Computed values

Calculations on perovskite-phase CaTiO<sub>3</sub> with Mg occupying 1 of the Ca sites in 8 formula units (stress-free, space group Pm, pseudocubic axes a ≤ b ≤ c) with PBEsol (remark: not checked against measurements) yield a lattice constant a of 3.782 Å, a lattice constant b of 3.787 Å, a lattice constant c of 3.807 Å, a volume per formula unit of 54.51 Å³, a mean bond angle at the anions that join octahedra of 151.4 degrees and a largest deviation of a cell angle from 90° of 1.2 degrees.